ordered Na$_{0.75}$Li$_{0.25}$F (Pm$\bar{3}$m) by DFT (PBEsol) (remark: doubtful: the cell and its end members may not have kept one structure) → formation energy referenced to the Fm$\bar{3}$m phases of LiF and NaF 51.74 meV atom⁻¹